r²SCAN, with independent particles predicts that TiWSi4 in P6422 has a film's extinction coefficient k at 365 nm of 2.52 and a film's refractive index n at 365 nm of 3.87.

r²SCAN with the gap of HSE06, with independent particles predicts that Ag<sub>3</sub>PbGe<sub>4</sub>P<sub>6</sub> in No. 42 has a film's extinction coefficient k at 365 nm of 2.53 and a film's refractive index n at 365 nm of 3.88.